DFT results

monoclinic hafnium dioxide (P2₁/c), N interstitial neighboring Hf-site Nb, charge +2, atom: Nb with 7 O at 2.03 to 2.19 Å and 1 N at 2.07 Å, part of the defect by r2SCAN -> ground-state Bader charge of Nb 2.72 e
4H-silicon carbide, C-site S neighboring C-site O, 4H polytype, charge 0, on the C site with 4 Si at 1.89 Å and the C site with 4 Si at 1.88 to 1.90 Å, atom: S with 4 Si at 2.12 to 2.58 Å and 1 O at 2.44 Å, part of the defect by HSE06 ΔSCF on r2SCAN geometries (remark: such values missed their lab check, which had only other elements) -> S 2p core-level shift with respect to S_C in the +2 charge state -1.64 eV
clean β-Ga₂O₃(010), reaction H2 → H* + H* (dissociative adsorption), 1.37 nm² simulation cell by RPBE//r2SCAN+rVV10 (remark: not checked against measurements) -> adsorption energy before reaction (negative if bound) 0.03 eV, E_rxn at the most stable site found (product vs. separated reactants) -1.17 eV
HfZrO4 (Pc), Mg on Hf's site next to a vacancy of O, polar orthorhombic phase, Hf and Zr in alternate (001) planes, charge +1, spin 1/2, on the O site with 2 Hf and 1 Zr at a mean 2.11 Å, about C1 symmetry, nucleus: Hf with 7 O at 2.03 to 2.28 Å, 3.16 Å from the atom with the most spin by HSE06 (remark: this charge is never the stable one; the isotropic part lacks core polarization) -> ¹⁷⁷Hf A-tensor eigenvalue of smallest magnitude -1.08 MHz, ¹⁷⁷Hf principal hyperfine coupling constant (middle by magnitude) -1.41 MHz, hafnium-177 hyperfine interaction tensor eigenvalue farthest from zero -1.43 MHz
interstitial H near the monoclinic ZrO₂(001)/amorphous SiO₂ interface, site in a-SiO₂ at 0.7 Å from interface no. 1, bound to 1 O in the +1 state and to 1 Si in the -1 state by HSE06 (remark: one site in one model; its depth differs with its charge; this method missed its lab check) -> trap energy above the monoclinic ZrO₂ valence band, +1/-1 transition 4.29 eV, ε(+1/-1) below the conduction band minimum of monoclinic ZrO₂ 0.92 eV, thermodynamic transition level ε(+1/-1) relative to the valence band maximum of amorphous SiO₂ 4.83 eV, (+1/-1) charge transition level below the CBM of amorphous SiO₂ 2.65 eV
2H-MoS₂:Zr (P63/mmc, 12.5% Mo-site substitution, [Zr] = 2.3×10²¹ cm⁻³), periodically doped bulk layered solid, neutral dopants, cell held at the pristine r2SCAN+rVV10 size and shape, no spin-orbit interaction by r2SCAN on r2SCAN+rVV10 geometries (remark: not checked against measurements) -> doping-induced shift of the lowest VBM-derived level -0.682 eV, spectral weight carried by the lowest component of the split valence band maximum 14 %, change in energy with doping of the next-to-lowest level arising from valence band edge splitting 0.322 eV, SW of the 2nd-lowest VBM sublevel 82 %
Al₂O₃ on the As-terminated (001) face of In₀.₅Ga₀.₅As, As dangling bond (backed by one As, one Ga and one In) with S in place of the As (charge -2; 1.0 Å into the In0.5Ga0.5As from the interface; nearest its centre are S at 0.0 Å, Ga at 2.3 Å and In at 2.5 Å) in a stack by PBEsol on HSE06 geometries (remark: atoms' shifts narrowly missed their lab check; one small model of the interface; the alloy is an ordered stand-in; includes a wider rearrangement of the stack) -> defect-induced initial-state As 3d binding-energy shift for one atom 3.9 Å from the defect center (lower-valued of 2 site types at that distance) -0.46 eV, defect-induced ΔE_B(As 3d) (initial state, one atom 3.9 Å from the defect center, higher of 2 distinct values there) -0.27 eV, initial-state O 1s XPS shift produced by the defect at a single atomic site 4.0 Å from its center -0.42 eV, initial-state Al 2p XPS shift produced by the defect at a single atomic site 4.1 Å from its center -0.50 eV, initial-state As 3d XPS shift produced by the defect at a single atomic site 4.1 Å from its center -0.41 eV, initial-state As 3d XPS shift produced by the defect at a single atomic site 4.2 Å from its center -1.04 eV
(Ga, V) co-doped monoclinic Hf₀.₅Zr₀.₅O₂ (P21/c) with 9.38% Ga and 9.38% V on the cation sites, zero stress, one Hf₁₃Zr₁₃Ga₃V₃O₆₄ special quasirandom structure (SQS) by PBEsol (remark: not checked against measurements) -> relative energy (polar Pca2_1 phase = 0) -45.0 meV per formula unit